compound & space group & case & method & remark & result \\
\hline
ThFe4P2 & P42/mnm & (211) surface & DFT (r2SCAN) & - & work function φ 3.71 eV \\
Mn₂C & P3̄1m & - & DFT (r2SCAN) & - & V/N 10.4 Å^3/atom \\
Ca₄SiTe₂ & I4̄2d & (101)-oriented surface & DFT (r2SCAN) & - & γ_surf 0.63 J m-2 \\
Ba2IrO4 & C2/c & (111) surface & DFT (r2SCAN) & - & γ_surf 0.61 J m-2 \\
Ti₅Cu₄ & I4/mmm & (110)-oriented surface & the study of adsorption in HSE06+D4 (starting from r2SCAN's structures) & - & Cl* adsorption energy ΔE_ads (hybrid DFT, HSE06+D4) -3.18 eV \\
NaLi₂Ba₃Lu₂YO₉ & C222₁ & (110)-oriented surface & band alignment in G0W0 (on r2SCAN's bands) & about 1.3 eV less on a face of like energy & ionisation potential of the most stable crystal face from one-shot GW 4.54 eV; G0W0 electron affinity -0.54 eV \\
zinc metaarsenite & P4₂/mbc & (110)-oriented surface & DFT (r2SCAN) & - & γ_surf 0.26 J m-2 \\
V₂O₃(SO₄)₂ & C2 & (001)-oriented surface & r2SCAN+rVV10 & - & VBM depth below vacuum (semi-local functional) 9.66 eV; semilocal electron affinity χ = E_vac − EC 8.11 eV \\
InIr₂O₆ & Cmmm & - & SCAN & - & E_form -1.13 eV per atom \\
PbHfO₄ & P2/c & - & DFT (r2SCAN) & - & crystal density 9.57 g/cc; energy relative to competing phases 27 meV/atom; cohesive energy (E_coh) 5.78 eV per atom \\
K₂Pt & I4/mcm & - & r2SCAN+rVV10 & - & E_form 0.03 eV per atom \\
Cs2W2O7 & P-1 & - & DFT (r2SCAN) & - & magnetic moment per atom 0.00 μB per atom \\